First-principles data

| Compound | Symmetry | Case | lab value | Functional | Remark | Static dielectric constant ε0 |
|---|---|---|---|---|---|---|
| Ge₅SnN₈ | Pm, No. 6 | - | - | DFT (PBE) | doubtful | 11.8 |
| cubic perovskite RbZnF₃ | Pm3̄m, No. 221 | - | - | DFT (PBE) | - | 8.9 |
| Al₆TeO₁₂ | R3̄, No. 148 | - | - | DFT (PBEsol) | - | 12.7 |
| BiBr₃ | P2₁/c, No. 14 | - | - | PBE+D3(BJ) | - | 11.5 |
| TiO2 | Pnma | +2.25% shear strain between [100] and [010] | unstrained TiO2 (phase not stated): static permittivity = 100 (same at 1 MHz) | DFT (PBEsol) | - | 13.1 |
| ZrS₂ | P3̄m1, No. 164 | -1% biaxial strain in the (0001) plane | unstrained ZrS2 (CdI2 type, P-3m1): static permittivity = 34.5 (in the basal plane, 298 K, from oscillator fit to reflectance, infrared reflectance) | PBE+D3(BJ) | - | 37.4 |
| defect chalcopyrite HgGa₂Se₄ | - | - | - | DFT (PBEsol) | doubtful | 13.4 |
| Mg₂ZnO₃ | P3̄m1, No. 164 | +1.6% uniaxial strain along [0001], other dimensions held | - | DFT (PBEsol) | - | 15.6 |
| TiSiO₄ | I4̄, No. 82 | on the lattice of SnSiO4 | Ti0.5Si0.5O2 (alloy): static permittivity = 23 (sol-gel film calcined at 600 C, 0.5 kHz to 13 MHz, approximate) | DFT (PBE) | - | 5.1 |
| 3C-SiC | F4̄3m, No. 216 | +3% uniaxial strain along [110] | unstrained SiC (3C, F-43m): static permittivity = 9.7 (300 K) | DFT (PBEsol) | - | 10.6 |
| SrLaAlO₄ | I4mm, No. 107 | - | SrLaAlO4 (tetragonal, I4/mmm): static permittivity = 16.8 (approximate) | DFT (PBEsol) | - | 20.8 |
| KH₂PO₃S | Cm, No. 8 | -0.5% biaxial strain in the (010) plane | - | DFT (PBEsol) | - | 6.9 |
| Li3OCl | Pm-3m | +2.25% biaxial strain in the (111) plane | - | DFT (PBEsol) | - | 17.4 |
| Ba₂SrSeO₆ | Fm3̄m, No. 225 | - | - | DFT (PBEsol) | - | 19.2 |
| alpha-KHF2 | I4/mcm | -0.75% uniaxial strain along [110] | - | DFT (PBEsol) | - | 6.0 |
| CaFCl | P63/mmc | - | - | r2SCAN meta-GGA | - | 17.8 |